Computed values

AsP7 (P1) / vdW-DF2 / ΔH_mix from the Cmce end members P and As: 14.86 meV/atom